At the r²SCAN+rVV10 level, an O atom (in ClH2HfO2; bonded to H and Hf; one of 2 alike) of the adsorbed product of the step O-HfCl2(OH)* + H2O → O-HfCl(OH)2* + HCl (earlier: HfCl4 binds at O-H and loses Cl as HCl, then H2O replaces the grafted group's Cl with OH, releasing HCl) on (101) surface of α-cristobalite SiO₂ with a single-silanol density of 4.9 nm⁻² (adsorption density 0.61 nm⁻²) (remark: the product may have lower forms) shows an interatomic distance between bonded O and H atoms of 0.95 angstrom, an interatomic distance between bonded O and Hf atoms of 1.89 angstrom and a vertical offset Δz from the highest non-H atom of the pre-adsorption surface of 2.6 angstrom.